We ran r2SCAN + spin-orbit coupling on AlCrF6 (P-31c) and found that its local orbital moment on Cr for spin quantisation along the c axis is -0.026 Bohr magnetons and its Cr orbital moment for magnetization along [1 −1 0] is -0.026 Bohr magnetons.
We ran r2SCAN + spin-orbit coupling on cuprous chromite (CuCrO2) (C2/m) and found that its μ_orb of Cr (spins ∥ [0.39 0 1]) is -0.022 Bohr magnetons.
We ran r2SCAN with HSE06 band edges on a substitutional Mn impurity at the Sn site in SnLa2S5 (Pbam) (optimal growth conditions for forming the defect) (remark: further charges may be stable) and found that its defect formation energy at mid-gap is 0.94 eV.
When iridium-193 Mössbauer spectra of Ir2CaGeSi (I4mm) is calculated with r²SCAN, the quadrupole splitting (QS) at the Ir site is -0.90 mm/s, the V_zz at the Ir nucleus is -5.44 ×10²¹ V/m² and the EFG asymmetry parameter η at the Ir site is 0.70.
When Ni2LiTeO6 (R3) is calculated with r2SCAN+U, the EFG asymmetry parameter η at the Li site is 0.34 and the EFG asymmetry parameter η at the Te site is 0.20.
When gold-197 Mössbauer spectra of AuCsBr4 (P21/c) is calculated with r2SCAN+rVV10, the quadrupole splitting (QS) at the Au site is 0.52 mm/s, the V_zz at the Au nucleus is 4.70 ×10²¹ V/m² and the EFG asymmetry parameter η at the Au site is 0.52.
When RuMn (Pnma) is calculated with r²SCAN, the paramagnetic Curie temperature θ_p is -489 K.
We ran r²SCAN on the 193Ir Mössbauer spectrum of IrPdGe2 (Pmc21) and found that its quadrupole splitting (QS) at the Ir site is 1.80 mm/s, its V_zz at the Ir nucleus is 11.1 ×10²¹ V/m² and its EFG asymmetry parameter η at the Ir site is 0.54.